RPBE predicts that Cu self-diffusion along the Σ3 (112)[1-10] symmetric tilt grain boundary in fcc Cu (remark: the same calculation in r2SCAN missed its lab check) has a Cu vacancy migration energy along [1-10] of 0.31 eV, a Cu vacancy migration energy along [11-1] of 0.56 eV, a Cu self-interstitial migration energy along [1-10] of 0.33 eV and a Cu self-interstitial migration energy along [11-1] of 0.34 eV.
transition-state theory on ωB97M-V//PBE0-D3(BJ) gives the gas-phase reaction TaO(OiPr)3 → Ta(O)H(OiPr)2 + Me2CO (remark: not checked against measurements; the saddle lies below the separated products) a log10 of the high-pressure-limit rate constant in s⁻¹ at 200 °C of -6.2, a log10 of the high-pressure-limit rate constant in s⁻¹ at 300 °C of -2.6 and a log10 of the high-pressure-limit rate constant in s⁻¹ at 400 °C of -0.1.
PBEsol gives wurtzite Ga0.75Sc0.25N with Gd on 12.5% of the cation sites (stress-free, one quasi-random Ga30Sc12Gd6N48 cell) (remark: not checked against measurements) an open-circuit longitudinal sound velocity along the c axis of 6.23 km s⁻¹.
harmonic transition-state theory on r2SCAN+rVV10//rev-vdW-DF2 predicts that the bond scission of adsorbed SiCl3CH2CHCH2 that gives CH2CHCH2* and SiCl3* on the Si-terminated (111) surface of CoSi2 (remark: the same calculation in rev-vdW-DF2 missed its lab check on barriers) has a log10 of the forward rate constant in s⁻¹ at 200 °C of -3.4, a log10 of the forward rate constant in s⁻¹ at 300 °C of -0.4, a log10 of the forward rate constant in s⁻¹ at 400 °C of 1.7, a log10 of the reverse rate constant in s⁻¹ at 300 °C, per site at unit coverages of -9.4 and a common logarithm of the reaction probability per molecule striking the surface from the gas at 300 °C of -12.3.
PBEsol at r2SCAN's lattice predicts that the F-B pair (F_C–B_C) in 4H-silicon carbide [P6_3mc, hexagonal] (4H polytype, charge +2, Cs symmetry, local vibrational mode: the 2nd highest of 2, in a phonon gap) (remark: its lab check passed, but had no case like this) has a vibrational frequency in the harmonic approximation of 707 cm-1.
r²SCAN predicts that an O atom (bonded to 3 In; 3.07 Å from the defect) at an O vacancy holding one H (charge +1; as H on metal; the missing O was bonded to 1 In and 2 Ga; nearest metals Ga at 1.9 Å, In at 2.0 Å, Ga at 2.9 Å, In at 3.1 Å and Zn at 3.3 Å) in amorphous 1:2:1 indium-gallium-zinc oxide (remark: such values missed their lab check; a learned potential made the glass; includes a lasting rearrangement of the glass) has a C_Q (e²qQ/h) of ¹⁷O of 5.90 MHz and an asymmetry η_Q of the quadrupole coupling tensor of 0.30.
RPBE predicts that W at the Σ11 (113)[1-10] symmetric tilt grain boundary in fcc Rh (1.19 solute atoms per nm²) (remark: the same calculation in r2SCAN missed its lab check; the solute's site lies off the boundary plane) has a lowest segregation energy E_seg,min with respect to the most stable solute site in bulk Rh (negative if bound) of -0.01 eV.
PBE0-D3(BJ)/SMD//B3LYP-D4 predicts that the aqueous-phase reaction of HF and H3O⁺ with the Si cluster model SiH(SiH3)2-SiH3 that breaks the Si–Si bond (reactants plus 3 explicit H2O, preformed etchant complex conc. 1 M, associative mechanism) (remark: this method missed its lab check) has a ΔG‡(25 °C, largest rise from reactants or any earlier minimum) of 154.3 kJ/mol and a per-bond log10 TST rate (rate in s⁻¹) for 1 M preassociated etchant at T = 25 °C of -14.2.